* LiYMgWO6 (space group P21): HSE06 hybrid DFT theoretical E_g (direct) 5.15 eV